DFT results

oxygen vacancy with incorporated hydrogen near the interface of amorphous SiO2 on amorphous InGaZnO4, model 2, depth in a-SiO2 = 1.7 Å, relative to interface 1; TASK (remark: one site in one model; a metastable level in HSE06; the passivant doesn't stay bonded at the defect; a nearby site is lower; a lower state of another sort isn't counted; includes a wider rearrangement of the stack; its depth differs with its charge; the same calculation in HSE06 missed its lab check); E(+1/-1) − EV, with EV of amorphous InGaZnO4 1.70 eV
N_O defect near the interface between amorphous Al2O3 and the amorphous InGaZnO4 beneath it, depth in a-InGaZnO4 = 2.5 Å, relative to interface 1; HISS (remark: one site in one model; a metastable level in HSE06; the same calculation in HSE06 missed its lab check); E(0/-1) − EV, with EV of amorphous InGaZnO4 2.34 eV